Computed values

orthorhombic (Pca2_1) Hf0.5Zr0.5O2(001) ferroelectric capacitor with Mo(110) electrodes at zero bias, 8 cation planes thick, ordered alloy, bcc Mo strained to fit the film, abrupt single-domain model, polarization counted from cubic fluorite, polarized from bottom to top, with one added O atom between cation planes 7 and 8 from the bottom, one per 79 Å², neutral cell / LDA on r2SCAN+rVV10 geometries (remark: not checked against measurements; the defect may be spread over several sites) / uncorrected formation energy of the extra O referenced to O2 at 0 K: -3.50 eV
orthorhombic (Pca2_1) Hf0.5Zr0.5O2(001) ferroelectric capacitor with W(110) electrodes at zero bias, 8 cation planes thick, ordered alloy, bcc W strained to fit the film, abrupt single-domain model, polarization counted from cubic fluorite, polarized from bottom to top, with one added O atom between cation planes 6 and 7 from the bottom, one per 79 Å², neutral cell / PBEsol with a finer k-mesh on r2SCAN+rVV10 geometries (remark: not checked against measurements; the added atom left the layer that it was put in) / uncorrected formation energy of the extra O referenced to O2 at 0 K: -2.41 eV